Simulation summary

Task: estimate the a mean-field microkinetic model on RPBE//rev-vdW-DF2 (worse than guessing on published processes) result for thermal ALD of CoSi on Co/Si-terminated CoSi(100) from Co(CH2CHCH2)(CO)3, then SiH4, then H2 (doses: 10 Pa for 2 s then 100 Pa for 10 s then 100 Pa for 10 s, with 5 s purges) (remark: this model missed its lab check; growth from the precursor alone may be false; the model has no sink for the precursor's carbon, so any that stays limits growth; self-limited growth, off the film's composition).
Answer: net GPC (Co, 200 °C) 0.27 atoms/nm² and net GPC (Si, 200 °C) 0.53 atoms/nm²

Task: estimate the a mean-field microkinetic model on optB88-vdW//rev-vdW-DF2 (worse than guessing on published processes) result for Co2(CO)8/SiH4/H2 thermal ALD of CoSi2 (dosed in that order) on Si-terminated CoSi2(111) (doses: 10 Pa for 2 s then 100 Pa for 10 s then 100 Pa for 10 s, with 5 s purges) (remark: this model missed its lab check; growth from the precursor alone may be false; the model has no sink for the precursor's carbon, so any that stays limits growth; self-limited growth, with solid SiC favoured).
Answer: net GPC (Co, 300 °C) 0.91 atoms/nm² and net GPC (Si, 300 °C) 1.8 atoms/nm²